Computed values

La4AuAg2In in R-3m, no. 166 | PET-MAD-S 1.6 (machine-learned potential) | formation energy: -0.5 eV per atom
Sc4IrCu3 in I4/mmm, no. 139, I4/mmm site ordering, fraction of unlike pairs = 50% | r2SCAN meta-GGA | formation energy: -0.5 eV per atom
Sn6PdSe2 in P-62m, no. 189 | HSE06 hybrid DFT | formation energy: -0.1 eV per atom
MnFe4Ni3 in C2, no. 5 | MEAM (force field) | volume: 12 Å³ per atom